## beta-Si3N4, H at an interstitial site (H_i), spin state with total moment 1 μB for defect charge 0 and 0 μB for defect charge -1, metastable form of the defect at charge 0
r2SCAN + one-dimensional multiphonon theory with HSE06 coupling results
remark: one charge is never the lowest (negative U); from an extrapolated curve; near or past the s-wave limit, so it only shows fast capture; such values missed their lab check badly, and real capture can be far faster
direct nonradiative multiphonon hole capture cross section at T = 300 K, initial charge state -1: 4.7e-13 cm²

## monoclinic ZrO2 [P21/c], vacancy of O, on the O site with 4 Zr neighbours at a mean 2.21 Å, net spin 0 μB at charge 0 and 1 μB at charge -1
r2SCAN + one-dimensional multiphonon theory with HSE06 coupling results
remark: from an extrapolated curve; near or past the s-wave limit, so it only shows fast capture; such values missed their lab check badly, and real capture can be far faster
electron trapping cross-section at 300 K, direct multiphonon mechanism, trap charge 0 before capture: 1.3e-16 cm²

## hexagonal La2O3, Mn dopant on a La site (Mn_La), net magnetization 2 μB (q = +2), 3 μB (q = +1)
r2SCAN + one-dimensional multiphonon theory with HSE06 coupling results
remark: one charge is never the lowest (negative U); from an extrapolated curve; other routes probably dominate; such values missed their lab check badly, and real capture can be far faster
electron trapping cross-section at 300 K, direct multiphonon mechanism, trap charge +2 before capture: 5.6e-21 cm²

## corundum (Al2O3), P dopant on an Al site (P_Al), net magnetization 0 μB (q = +2), 1 μB (q = +1)
HISS + one-dimensional multiphonon theory with HSE06 coupling results
remark: one charge is never the lowest (negative U); from an extrapolated curve; near or past the s-wave limit, so it only shows fast capture; such values missed their lab check badly, and real capture can be far faster
electron trapping cross-section at 300 K, direct multiphonon mechanism, trap charge +2 before capture: 1.9e-12 cm²

## monoclinic HfO2, Mn dopant on a Hf site (Mn_Hf), net magnetization 3 μB (q = 0), 4 μB (q = -1)
HISS + one-dimensional multiphonon theory with HSE06 coupling results
remark: the host also self-traps holes; other routes probably dominate; depends on where the coupling is taken; such values missed their lab check badly, and real capture can be far faster
direct nonradiative multiphonon hole capture cross section at T = 300 K, initial charge state -1: 2.1e-16 cm²

## wurtzite GaN [P63mc], Re on Ga's site, net spin 0 μB at charge +4 and 1 μB at charge +3
HISS + one-dimensional multiphonon theory with HSE06 coupling results
remark: an unsure charge correction; other routes probably dominate; the repulsion is overstated; such values missed their lab check badly, and real capture can be far faster
direct nonradiative multiphonon hole capture cross section at T = 300 K, initial charge state +3: 2.5e-24 cm²

## InGaZnO4 [P2/m, monoclinic], Hg dopant on a Ga site (Hg_Ga), cation-ordered cell, M = 1 μB at charge 0, M = 0 μB at charge -1
r2SCAN + one-dimensional multiphonon theory with HSE06 coupling results
remark: such values missed their lab check badly, and real capture can be far faster
electron trapping cross-section at 300 K, direct multiphonon mechanism, trap charge 0 before capture: 6.6e-16 cm²

## alpha-quartz SiO2 [P3_221, trigonal], Mg dopant on a Si site (Mg_Si), net magnetization 0 μB (q = 0), 1 μB (q = -1)
HISS + one-dimensional multiphonon theory with HSE06 coupling results
remark: it has rearranged away from the named sites; a lower electronic state was found; one vibration describes it poorly; near or past the s-wave limit, so it only shows fast capture; such values missed their lab check badly, and real capture can be far faster
direct nonradiative multiphonon hole capture cross section at T = 300 K, initial charge state -1: 2e-16 cm²